Formula	Space group	Case	Functional	Work of adhesion to Ni(111) from a machine-learning potential (structure relaxed with the potential, not with DFT) [J m⁻²]
epsilon-Ti₂N	No. 136	partner: Ni(111), face: (1 0 0)	a learned potential, on a structure that it relaxed and DFT didn't	3.48